tetragonal Al2SnTe (I-42d), Al_{Te}^{0} center, vs. pure elements, 32 atoms/cell | hybrid DFT (HSE06) (remark: doubtful: it includes the strain energy of another functional's geometry) | defect formation energy 3.4 eV
Ac2PH2Br (P-3m1), neutral Ac vacancy, 24-atom cell, from the pure elements | hybrid DFT (HSE06) (remark: doubtful: it includes the strain energy of another functional's geometry) | defect formation energy 7.4 eV
TaNb12Sb3 (Pmmm), neutral Nb vacancy (site 1 of 5), 32-atom cell, from the pure elements | hybrid DFT (HSE06) (remark: doubtful: it includes the strain energy of another functional's geometry) | defect formation energy 4.2 eV
orthorhombic Rb2Pt3S4 (Fmmm), V_{Pt}^{0} center (site 2 of 2), vs. pure elements, 36 atoms/cell | DFT (LDA) (remark: doubtful: it includes the strain energy of another functional's geometry) | defect formation energy 1.8 eV
cubic Yb4Rh7As6 (Im-3m), V_{Yb}^{0} center, vs. pure elements, 34 atoms/cell | optPBE-vdW (remark: doubtful: it includes the strain energy of another functional's geometry) | defect formation energy 3.3 eV
tetragonal Y2Sn3Sb (I4_1/amd), Ne_{i}^{0} center, vs. pure elements, 24 atoms/cell | vdW-DF3-opt1 (remark: doubtful: it includes the strain energy of another functional's geometry) | defect formation energy 2.6 eV
tetragonal Ni3AgCu2Sn2 (P-4m2), Ag_{Cu}^{0} center, vs. pure elements, 32 atoms/cell | PET-MAD-S 1.6 (machine-learned potential) | defect formation energy 0.4 eV
tetragonal TaVPt14 (P4/mmm), Vac_{Pt}^{0} center (site 2 of 5), vs. pure elements, 32 atoms/cell | r2SCAN+D3(BJ) (remark: doubtful: it includes the strain energy of another functional's geometry) | defect formation energy 1.0 eV
tetragonal Ba2Au3Zn4Al (P-4m2), V_{Zn}^{0} center (site 2 of 3), vs. pure elements, 40 atoms/cell | hybrid DFT (HSE06) (remark: doubtful: it includes the strain energy of another functional's geometry) | defect formation energy 0.6 eV
Pd5Au2Zn2 (C2/m), neutral Pd vacancy (next to 3 Au, 6 Pd and 3 Zn), 36-atom cell, from the pure elements | DFT-PBEsol | defect formation energy 1.4 eV
monoclinic In5As4Sb (Cm), V_{As}^{0} center (site 1 of 2), vs. pure elements, 30 atoms/cell | DFT (r2SCAN) | defect formation energy 2.8 eV
orthorhombic LiSrBi (Pnma), V_{Bi}^{0} center, vs. pure elements, 24 atoms/cell | optB88-vdW (remark: doubtful: it includes the strain energy of another functional's geometry) | defect formation energy 3.9 eV